crystal; space group; case; theory; remark; isotropic hyperfine parameter a for ²⁷Al [MHz]; ²⁷Al anisotropic hyperfine constant b (A∥ = a + 2b) [MHz]
wurtzite AlN; -; defect pair of a Ga substitutional on Al and a N vacancy defect, charge 0, spin 1/2, about C1 symmetry, nucleus: Al with 3 N at 1.87 to 1.90 Å, 3.13 Å from the atom with the most spin; DD-PBE0 on HSE06 geometries; the isotropic part lacks core polarization; 133; 12.0
alpha-Al2O3; R-3c; Ta on Al's site, charge -1, spin 3/2, about C3 symmetry, nucleus: Al with 6 O at 1.87 to 1.99 Å, 2.69 Å from the atom with the most spin; r²SCAN on HSE06 geometries; the isotropic part lacks core polarization; -2.09; 1.13